## tetragonal Pt9Pd2Au (P4/mmm)
DFT (r2SCAN) results
density of electronic states g(E) within roughly 0.4 eV on either side of the Fermi level: 1.404 states/eV per atom

## cubic Pd7Al (Fm-3m)
hybrid DFT (HSE06) results
density of electronic states g(E) within roughly 0.4 eV on either side of the Fermi level: 0.782 states/eV per atom